Simulation summary

1. TaK₃Po₄ in I4̄3m, cubic: HSE06 theoretical least direct gap 1.54 eV, theoretical band gap with spin-orbit coupling 1.02 eV, theoretical least direct gap with spin-orbit coupling 1.02 eV
2. La4IrSn in P21/m: r²SCAN states at the Fermi level per eV per atom of its element (La 5d) 0.73, states at the Fermi level per eV per atom of its element (La 4f) 0.076, states at the Fermi level per eV per atom of its element (Ir 5d) 0.20, states at the Fermi level per eV per atom of its element (Sn 5s) 0.024, states at the Fermi level per eV per atom of its element (Sn 5p) 0.29